Computed values

| formula | space group | method | remark | mean nearest-neighbour distance of F [Å] |
|---|---|---|---|---|
| SrTeF6 | C2/m | DFT-PBEsol | doubtful | 2.068 |